Computed values

1. HfTaC2 (P4/nmm), (100) surface, 9.6 Å film: HSE03 calculated E_g 0.00 eV